Simulation summary

DFT-r2SCAN run on YPt2Zn2 (P2_1/m, monoclinic) finished: reflectance at 450 nm = 46 %, reflectance at 550 nm = 49 %, reflectance at 633 nm = 54 %, reflectance at 650 nm = 56 %
DFT-r2SCAN run on Ta2Co3Rh3 (Pmmm, orthorhombic) finished: reflectance at 450 nm = 62 %, reflectance at 550 nm = 62 %, reflectance at 633 nm = 60 %, reflectance at 650 nm = 60 %
DFT-r2SCAN run on Sc3Ni3Zn (Cmcm, orthorhombic) finished: reflectance at 450 nm = 52 %, reflectance at 550 nm = 52 %, reflectance at 633 nm = 54 %, reflectance at 650 nm = 54 %
DFT-r2SCAN run on Ca2YMgO (P4/mmm) finished: reflectance at 450 nm = 50 %, reflectance at 550 nm = 48 %, reflectance at 633 nm = 46 %, reflectance at 650 nm = 45 %